{"compound": "atomic H on Cp-precovered Ru(0001) (1.3 Cp/nm²)", "system": "1.59 nm² cell", "method": "RPBE//rev-vdW-DF2", "remark": "the same calculation in rev-vdW-DF2 missed its lab check on clean surfaces", "ΔEf (vs. H2(g)) [eV]": -0.46}